Calculated properties

We ran PBE0-D3(BJ)//ωB97X-D3(BJ) on the gas-phase ligand-exchange reaction Pt(CH2CHCH2)2 + GeH4 → PtH(CH2CHCH2) + GeH3CH2CHCH2 (remark: not checked against measurements) and found that its 298 K reaction enthalpy is 121.6 kJ mol⁻¹. We ran PBE0-D3(BJ)//ωB97X-D3(BJ) on the protonolysis reaction RuCl3I(g) + HI(g) → RuCl2I2(g) + HCl(g) (remark: the same calculation in ωB97M-V missed its lab check on transition metals' reaction enthalpies; a ground state's spin is unsure) and found that its 298 K reaction enthalpy is -40.8 kJ mol⁻¹. We ran r²SCAN+rVV10//PBE0-D3(BJ) on the gas-phase reaction Zn(C2H5)2 → ZnH(C2H5) + C2H4 (remark: the same calculation in ωB97M-V missed its lab check) and found that its ΔH_298K of reaction is 110.1 kJ mol⁻¹. We ran r²SCAN-D4//ωB97X-D3(BJ) on the gas-phase oxidative addition Cu(hfac) + SiH2Cl2 → CuH(SiHCl2)(hfac) (hfac: hexafluoroacetylacetonate) (remark: the same calculation in ωB97M-V missed its lab check on transition metals' reaction enthalpies; a species has a lower, rearranged form; a species is a high-lying triplet, not what would really form) and found that its 298 K reaction enthalpy is 140.1 kJ mol⁻¹. We ran ωB97M-V//ωB97X-D3(BJ) on the protonolysis reaction SiHCl2F(g) + HF(g) → SiCl2F2(g) + H2(g) and found that its 298 K reaction enthalpy is -132.4 kJ mol⁻¹, its molar Gibbs energy change on reaction at 100 °C and a pressure of 1 bar is -120.7 kJ mol⁻¹, its molar Gibbs energy change on reaction at 200 °C and a pressure of 1 bar is -117.9 kJ mol⁻¹, its molar Gibbs energy change on reaction at 300 °C and a pressure of 1 bar is -115.2 kJ mol⁻¹ and its molar Gibbs energy change on reaction at 400 °C and a pressure of 1 bar is -112.7 kJ mol⁻¹. We ran PBE0-D3(BJ)//ωB97X-D3(BJ) on the gas-phase reaction MoOF4 + Si(OSiH3)3 → MoF4 + Si(O)(OSiH3)3 (second reactant: a molecular model of an E′ centre, which is a threefold Si with an unpaired electron; surface modeled: silica) (remark: not checked against measurements; the pair has a much lower bound form, so the molecule may stay on the site instead) and found that its 298 K reaction enthalpy is 71.2 kJ mol⁻¹. When the gas-phase reaction of copper acetylacetonate, Cu(acac)2, with atomic oxygen to form Cu(CH3C(O)CHC(CH2)O)(acac) and OH (acac: acetylacetonate) is calculated with PBE0-D3(BJ)//ωB97X-D3(BJ) (remark: the same calculation in ωB97M-V missed its lab check on transition metals' reaction enthalpies), the 298 K reaction enthalpy is -42.5 kJ mol⁻¹. We ran PBE0-D3(BJ)//ωB97X-D3(BJ) on the protonolysis reaction GaH(CH3)2(g) + H2(g) → GaH2(CH3)(g) + CH4(g) and found that its 298 K reaction enthalpy is -25.7 kJ mol⁻¹. When the protonolysis reaction WOCl3I(g) + HI(g) → WOCl2I2(g) + HCl(g) is calculated with PBE0-D3(BJ)//ωB97X-D3(BJ) (remark: the same calculation in ωB97M-V missed its lab check on transition metals' reaction enthalpies), the 298 K reaction enthalpy is 3.3 kJ mol⁻¹. We ran ωB97M-V//ωB97X-D3(BJ) on the gas-phase abstraction Rh(MeCp)(chd) + Br → Rh(cyclo[C(CH2)CHCHCHCH])(chd) + HBr (chd: 1,3-cyclohexadiene) (remark: this method missed its lab check on transition metals' reaction enthalpies) and found that its 298 K reaction enthalpy is 25.8 kJ mol⁻¹, its molar Gibbs energy change on reaction at 100 °C and a pressure of 1 bar is 16.2 kJ mol⁻¹, its molar Gibbs energy change on reaction at 200 °C and a pressure of 1 bar is 13.4 kJ mol⁻¹, its molar Gibbs energy change on reaction at 300 °C and a pressure of 1 bar is 10.4 kJ mol⁻¹ and its molar Gibbs energy change on reaction at 400 °C and a pressure of 1 bar is 7.4 kJ mol⁻¹. When gas-phase abstraction from BBr3 by GeH3 to form BBr2 and GeH3Br is calculated with ωB97M-V//ωB97X-D3(BJ), the 298 K reaction enthalpy is 73.1 kJ mol⁻¹, the molar Gibbs energy change on reaction at 100 °C and a pressure of 1 bar is 67.4 kJ mol⁻¹, the molar Gibbs energy change on reaction at 200 °C and a pressure of 1 bar is 65.9 kJ mol⁻¹, the molar Gibbs energy change on reaction at 300 °C and a pressure of 1 bar is 64.4 kJ mol⁻¹ and the molar Gibbs energy change on reaction at 400 °C and a pressure of 1 bar is 63.0 kJ mol⁻¹. We ran r²SCAN-D4//ωB97X-D3(BJ) on the gas-phase abstraction Cu(Me-amd) + H → Cu(CH3NC(CH3)NCH2) + H2 (Me-amd: N,N'-dimethylacetamidinate) (remark: the same calculation in ωB97M-V missed its lab check on transition metals' reaction enthalpies) and found that its 298 K reaction enthalpy is -139.5 kJ mol⁻¹. When the gas-phase protolysis Ir(acac)(cod) + HN(CH3)2 → Ir(N(CH3)2)(cod) + Hacac (Hacac: acetylacetone (enol), acac: acetylacetonate, cod: 1,5-cyclooctadiene) is calculated with PBE0-D3(BJ)//ωB97X-D3(BJ) (remark: the same calculation in ωB97M-V missed its lab check on transition metals' reaction enthalpies), the 298 K reaction enthalpy is 152.6 kJ mol⁻¹. When the gas-phase protolysis TaHCp2Cl2 + HCl → TaCp2Cl3 + H2 is calculated with ωB97M-V//ωB97X-D3(BJ) (remark: this method missed its lab check on transition metals' reaction enthalpies), the 298 K reaction enthalpy is -36.4 kJ mol⁻¹, the molar Gibbs energy change on reaction at 100 °C and a pressure of 1 bar is -23.2 kJ mol⁻¹, the molar Gibbs energy change on reaction at 200 °C and a pressure of 1 bar is -20.1 kJ mol⁻¹, the molar Gibbs energy change on reaction at 300 °C and a pressure of 1 bar is -17.3 kJ mol⁻¹ and the molar Gibbs energy change on reaction at 400 °C and a pressure of 1 bar is -14.7 kJ mol⁻¹. We ran ωB97M-V//ωB97X-D3(BJ) on the insertion channel of the gas-phase SiHCl + TaI5 reaction leading to Ta(SiHClI)I4 (remark: this method missed its lab check on transition metals' reaction enthalpies; the bond is only partly broken in the product) and found that its 298 K reaction enthalpy is -188.3 kJ mol⁻¹, its molar Gibbs energy change on reaction at 100 °C and a pressure of 1 bar is -123.4 kJ mol⁻¹, its molar Gibbs energy change on reaction at 200 °C and a pressure of 1 bar is -105.4 kJ mol⁻¹, its molar Gibbs energy change on reaction at 300 °C and a pressure of 1 bar is -87.5 kJ mol⁻¹ and its molar Gibbs energy change on reaction at 400 °C and a pressure of 1 bar is -69.7 kJ mol⁻¹. We ran ωB97M-V//ωB97X-D3(BJ) on the protonolysis reaction PtH3F3(g) + H2(g) → PtH4F2(g) + HF(g) (remark: this method missed its lab check on transition metals' reaction enthalpies; a species has a lower, rearranged form; strong spin-orbit coupling is left out; a species is a high-lying triplet, not what would really form) and found that its 298 K reaction enthalpy is -112.5 kJ mol⁻¹, its molar Gibbs energy change on reaction at 100 °C and a pressure of 1 bar is -122.6 kJ mol⁻¹, its molar Gibbs energy change on reaction at 200 °C and a pressure of 1 bar is -125.1 kJ mol⁻¹, its molar Gibbs energy change on reaction at 300 °C and a pressure of 1 bar is -127.5 kJ mol⁻¹ and its molar Gibbs energy change on reaction at 400 °C and a pressure of 1 bar is -129.8 kJ mol⁻¹. When the gas-phase protolysis Si(CH3)3(N(CH3)2) + PH3 → CH3Si(CH3)2PH2 + HN(CH3)2 is calculated with CCSD(T)//ωB97X-D3(BJ), the 298 K reaction enthalpy is 38.9 kJ mol⁻¹. We ran r²SCAN-D4//ωB97X-D3(BJ) on the insertion channel of the gas-phase GeH2 + AlF3 reaction leading to Al(GeH2F)F2 (remark: a species has a lower isomer) and found that its 298 K reaction enthalpy is -78.9 kJ mol⁻¹. When the gas-phase ligand-exchange reaction TiF4 + GeH4 → TiHF3 + GeH3F is calculated with ωB97M-V//ωB97X-D3(BJ) (remark: not checked against measurements), the 298 K reaction enthalpy is 136.2 kJ mol⁻¹, the molar Gibbs energy change on reaction at 100 °C and a pressure of 1 bar is 126.1 kJ mol⁻¹, the molar Gibbs energy change on reaction at 200 °C and a pressure of 1 bar is 123.3 kJ mol⁻¹, the molar Gibbs energy change on reaction at 300 °C and a pressure of 1 bar is 120.6 kJ mol⁻¹ and the molar Gibbs energy change on reaction at 400 °C and a pressure of 1 bar is 117.8 kJ mol⁻¹. When the protonolysis reaction RhH2F4(g) + H2(g) → RhH3F3(g) + HF(g) is calculated with ωB97M-V//ωB97X-D3(BJ) (remark: this method missed its lab check on transition metals' reaction enthalpies; a species has a lower, rearranged form; a species is a high-lying quartet, not what would really form), the 298 K reaction enthalpy is -157.7 kJ mol⁻¹, the molar Gibbs energy change on reaction at 100 °C and a pressure of 1 bar is -168.3 kJ mol⁻¹, the molar Gibbs energy change on reaction at 200 °C and a pressure of 1 bar is -170.6 kJ mol⁻¹, the molar Gibbs energy change on reaction at 300 °C and a pressure of 1 bar is -172.7 kJ mol⁻¹ and the molar Gibbs energy change on reaction at 400 °C and a pressure of 1 bar is -174.5 kJ mol⁻¹. When the protonolysis reaction WBr5(g) + PH3(g) → W(PH2)Br4(g) + HBr(g) is calculated with ωB97M-V//ωB97X-D3(BJ) (remark: this method missed its lab check on transition metals' reaction enthalpies; strong spin-orbit coupling is left out), the 298 K reaction enthalpy is 32.8 kJ mol⁻¹, the molar Gibbs energy change on reaction at 100 °C and a pressure of 1 bar is 33.8 kJ mol⁻¹, the molar Gibbs energy change on reaction at 200 °C and a pressure of 1 bar is 33.6 kJ mol⁻¹, the molar Gibbs energy change on reaction at 300 °C and a pressure of 1 bar is 33.2 kJ mol⁻¹ and the molar Gibbs energy change on reaction at 400 °C and a pressure of 1 bar is 32.6 kJ mol⁻¹. When the gas-phase ligand-exchange reaction Ga(C2H5)(CH3)2 + Al(CH3)3 → Ga(CH3)3 + Al(C2H5)(CH3)2 is calculated with PW6B95-D3(BJ)//ωB97X-D3(BJ) (remark: not checked against measurements), the 298 K reaction enthalpy is 3.0 kJ mol⁻¹. When the gas-phase reaction WF6 + Si(NH2)(OSiH3)3 → W(NH2)F5 + SiF(OSiH3)3 (second reactant: a molecular model of an amino group on oxide; surface modeled: silicon oxynitride) is calculated with r²SCAN-D4//ωB97X-D3(BJ) (remark: not checked against measurements), the 298 K reaction enthalpy is -31.6 kJ mol⁻¹. We ran PW6B95-D3(BJ)//ωB97X-D3(BJ) on the gas-phase insertion MoOCl4 + GeH2 → MoO(GeH2Cl)Cl3 (remark: the same calculation in ωB97M-V missed its lab check on transition metals' reaction enthalpies) and found that its 298 K reaction enthalpy is -214.9 kJ mol⁻¹. When the gas-phase ligand-exchange reaction RhH2Cl + SiH4 → RhH3 + SiH3Cl is calculated with PBE0-D3(BJ)//ωB97X-D3(BJ) (remark: not checked against measurements), the 298 K reaction enthalpy is -51.0 kJ mol⁻¹. We ran r²SCAN-D4//ωB97X-D3(BJ) on the gas-phase ligand exchange Sc(C2H5)2Cl + Zn(C2H5)2 → Sc(C2H5)3 + Zn(C2H5)Cl (remark: not checked against measurements) and found that its 298 K reaction enthalpy is 77.7 kJ mol⁻¹. We ran PW6B95-D3(BJ)//ωB97X-D3(BJ) on the gas-phase abstraction CoH(PF3)4 + H → Co(PF3)4 + H2 (remark: the same calculation in ωB97M-V missed its lab check on transition metals' reaction enthalpies) and found that its 298 K reaction enthalpy is -159.3 kJ mol⁻¹. We ran PW6B95-D3(BJ)//ωB97X-D3(BJ) on the gas-phase reaction of NiCl2 with (CH3)2NNH2 giving Ni(CH3N(CH3)NH)Cl and HCl (remark: the same calculation in ωB97M-V missed its lab check on transition metals' reaction enthalpies; a ground state's spin is unsure) and found that its 298 K reaction enthalpy is 39.2 kJ mol⁻¹. We ran PBE0-D3(BJ)//ωB97X-D3(BJ) on the gas-phase ligand exchange SiH2I2 + SiF4 → SiHFI2 + SiHF3 (remark: not checked against measurements) and found that its 298 K reaction enthalpy is 13.4 kJ mol⁻¹. We ran r²SCAN-D4//ωB97X-D3(BJ) on the gas-phase ligand-exchange reaction NbBr5 + SiCl4 → NbBr4Cl + SiBrCl3 (remark: not checked against measurements) and found that its 298 K reaction enthalpy is 6.5 kJ mol⁻¹. When the gas-phase ligand exchange Nb((CH3)3CN)(N(CH3)2)3 + SiH(CH3)3 → NbH((CH3)3CN)(N(CH3)2)2 + Si(CH3)3(N(CH3)2) is calculated with PW6B95-D3(BJ)//ωB97X-D3(BJ) (remark: not checked against measurements), the 298 K reaction enthalpy is 36.3 kJ mol⁻¹. We ran ωB97M-V//ωB97X-D3(BJ) on the gas-phase protolysis Ni(CH2CHCH2)Cp + H2O2 → Ni(OOH)Cp + CH3CHCH2 (remark: this method missed its lab check on transition metals' reaction enthalpies) and found that its 298 K reaction enthalpy is 0.6 kJ mol⁻¹, its molar Gibbs energy change on reaction at 100 °C and a pressure of 1 bar is -15.3 kJ mol⁻¹, its molar Gibbs energy change on reaction at 200 °C and a pressure of 1 bar is -19.3 kJ mol⁻¹, its molar Gibbs energy change on reaction at 300 °C and a pressure of 1 bar is -23.2 kJ mol⁻¹ and its molar Gibbs energy change on reaction at 400 °C and a pressure of 1 bar is -27.0 kJ mol⁻¹.